First-principles data

r2SCAN predicts that PbCd3Se2S2 (space group Cm, monoclinic) has a mean distance from S to its 3 nearest neighbours of 2.579 Å and a mean distance from Se to its 3 nearest neighbours of 2.678 Å.